{"compound": "Al₅Cu₂NiIr₂", "space_group": "Amm2", "system": "substitutional Si impurity at the Al site (next to 6 Al, 6 Cu and 2 Ni), 1 in every 20 substituted", "method": "PBEsol", "energy of substitution [eV]": 0.84}
{"compound": "2H-niobium disulfide", "system": "substitutional Pd impurity at the Nb site, 1 in every 8 substituted", "method": "r2SCAN+D3(BJ)", "energy of substitution [eV]": 3.17}
{"compound": "Sn₅Ge₇", "space_group": "P3", "system": "substitutional In impurity at the Sn site (next to 1 Ge and 3 Sn), 1 in every 15 substituted", "method": "revTPSS", "remark": "doubtful: it includes the strain energy of another functional's geometry", "energy of substitution [eV]": 0.40}
{"compound": "InGaS3", "space_group": "P61", "system": "Ir substituting for In, 1 in 6", "method": "PET-OMat-S (machine-learned potential)", "energy of substitution [eV]": 1.92}
{"compound": "antimony selenide (Sb₂Se₃)", "space_group": "P2₁/m", "system": "substitutional Br impurity at the Se site (site 3 of 3), 1 in every 24 substituted", "method": "HSE06", "remark": "doubtful: it includes the strain energy of another functional's geometry", "energy of substitution [eV]": -0.22}
{"compound": "La4Pt3Ni", "space_group": "Pmm2", "system": "Pd substituting for Ni, 1 in 4", "method": "HSE06", "remark": "doubtful: it includes the strain energy of another functional's geometry", "energy of substitution [eV]": -1.35}
{"compound": "Sn₄AuCo₂", "space_group": "R-3m", "system": "substitutional Ni impurity at the Co site, 1 in every 8 substituted", "method": "SevenNet-0 (machine-learned potential)", "energy of substitution [eV]": -0.51}
{"compound": "NaHf2N3", "space_group": "P-3m1", "system": "K substituting for Na, 1 in 4", "method": "HSE06", "remark": "doubtful: it includes the strain energy of another functional's geometry", "energy of substitution [eV]": 0.85}
{"compound": "Mn₄WTi", "space_group": "F-43m", "system": "substitutional Zr impurity at the Ti site, 1 in every 4 substituted", "method": "r2SCAN", "energy of substitution [eV]": 0.61}
{"compound": "CdZn5S4Te2", "space_group": "P3m1", "system": "P substituting for S (site 4 of 4), 1 in 16", "method": "PBEsol", "energy of substitution [eV]": 1.91}
{"compound": "ZnPd₃Ca₂", "space_group": "R-3m", "system": "substitutional Zr impurity at the Ca site, 1 in every 8 substituted", "method": "MACE-MPA-0 (machine-learned potential)", "energy of substitution [eV]": 1.01}
{"compound": "Ag₄Y₃Mg", "space_group": "P4/mmm", "system": "substitutional Sc impurity at the Y site (site 3 of 3), 1 in every 12 substituted", "method": "r2SCAN+SOC", "energy of substitution [eV]": 0.26}
{"compound": "CdAuKSe₂", "space_group": "P-1", "system": "substitutional Sr impurity at the K site, 1 in every 6 substituted", "method": "mBEEF", "remark": "doubtful: it includes the strain energy of another functional's geometry", "energy of substitution [eV]": -0.03}
{"compound": "B20 ruthenium monosilicide", "system": "substitutional Br impurity at the Ru site, 1 in every 16 substituted", "method": "r2SCAN", "energy of substitution [eV]": 6.19}
{"compound": "Zn₃CuPt", "space_group": "C2/c", "system": "substitutional Cd impurity at the Cu site, 1 in every 6 substituted", "method": "r2SCAN", "energy of substitution [eV]": 0.52}
{"compound": "HfZrTi2S8", "system": "Sc substituting for Ti in a sheet, 1 in 6", "method": "PBEsol", "remark": "doubtful", "energy of substitution [eV]": -0.47}